First-principles data

rev-vdW-DF2 predicts that the reaction HF* → F* + H* on Si-terminated tetragonal WSi2(112) precovered with 16.9 F per nm² (1.24 nm² cell) (remark: the layer has a lower arrangement that the search missed; the surface itself rearranges; may include a further rebuilding of the surface) has a fluorine-hydrogen distance in the activated complex (bond being broken) of 1.16 Å, a magnitude of the TS imaginary frequency with the slab atoms held fixed of 913 1/cm, a q$_{Bader}$(ads) at the TS of -0.37 e and an E$_{ZPE}$(TS) − E$_{ZPE}$(IS) of -0.11 eV.